## Fe4ZrB2 [P42/mnm]
DFT (r2SCAN) results
average volume per atom: 11 Å³/atom

## NbCu6O8 [I422]
DFT (r2SCAN) results
average volume per atom: 13 Å³/atom

## C4H2N2NiO5S [P21]
r2SCAN+rVV10 results
average volume per atom: 11 Å³/atom

## AgHgI [Pm]
r2SCAN+rVV10 results
average volume per atom: 30 Å³/atom